Crystal; System; Theory; Remark; Baseline mean ICOHP per surviving Pt–Pt back bond, prior to modification, surface Pt that goes on to bond 1 added O [eV]; ICOHP_avg,after of retained Pt–Pt back bonds for surface Pt coordinated by 1 added O [eV]
initially unpassivated platinum (111) surface with oxygen adsorbed to an areal density of 3.7 atoms/nm²; 0.80 nm² cell; r2SCAN+rVV10; "from a provisional projection; r2SCAN+rVV10's magnetism here may be an artefact"; -1.08; -0.97